Simulation summary

At the transition-state theory on r2SCAN+rVV10 level, an isolated Au adatom on Cu(100) (remark: this method missed its lab check on barriers; the prefactor is assumed, and may be tenfold off) shows a per-path rate constant for adatom exchange with a surface atom at 25 °C of 0.00017 s⁻¹, a per-path rate constant for adatom exchange with a surface atom at 100 °C of 0.29 s⁻¹, a per-path rate constant for adatom exchange with a surface atom at 250 °C of 1400 s⁻¹ and a per-path rate constant for adatom exchange with a surface atom at 400 °C of 150000 s⁻¹.